Calculated properties

When O_i near the a-HfO2/a-Al2O3 interface (1.8 Å deep in the a-HfO2 layer measured from interface 1, with bonds to 2 Al and 1 O when charged +2, and to 4 Al when charged -2) is calculated with HSE06 (remark: one site in one model; a metastable level; the glass itself may hold the carrier; the defect moves or rebonds away from this site; its depth differs with its charge; this method missed its lab check; includes rebonding), the vertical defect level above the valence band edge of amorphous HfO2, charge state +2 to +1 is 5.18 eV, the Franck-Condon relaxation energy in charge state +1 after the vertical transition from +2 is 4.30 eV and the offset ΔQ of the potential energy minima in the configuration coordinate diagram, +2/+1 is 12.4 amu^½ Å.